First-principles data

Formula & System & Method & Substitution energy [eV] \\
\hline
calcium titanate-type magnesium aluminate & substitutional gold on the aluminum site (Au(Al)), sublattice concentration 1/12 & PET-OMat-S (machine-learned potential) & 9.68 \\